DFT results

## Cs₃Cu₂Br₂Cl₃ (space group #155)
r2SCAN+rVV10 results
density ρ: 4.12 g/cc
E_hull (compound itself excluded from the hull): 74 meV per atom
cohesive energy: 3.24 eV per atom

## BaAl₂ (space group #191)
r2SCAN results
density ρ: 3.34 g/cc
E_hull (compound itself excluded from the hull): 33 meV per atom
cohesive energy: 3.34 eV per atom
N(E_F): 0.60 per eV per atom

## LiMnO₂ (space group #62)
r2SCAN+U+rVV10 results
density ρ: 4.28 g/cc
E_hull (compound itself excluded from the hull): 59 meV per atom
expt.: LiMnO2 (orthorhombic, Pmmn): density 4.2 g/cm³

## SrBiO2I (space group I4mm)
r2SCAN+rVV10 results
density ρ: 6.71 g/cc